compound  symmetry  system  theory  volume [Å³ per atom]
CsCl-type PtAl  -  -  r²SCAN  14.4
Dy2Zr2O7  Fd-3m  -  r²SCAN  13.1
La2Ni4GeSb3  P-4m2  -  r²SCAN  19.4
Y8B32N  Imm2  NM calculation  r²SCAN  10.1
La3NiPt  P21/m  -  r²SCAN  27.0
Sc2Rh5Sb  Pbam  -  r²SCAN  15.6
CeNi2Al3  P6/mmm  -  r²SCAN  16.1
Rb4AuI3  Cmmm  -  r2SCANh  48.7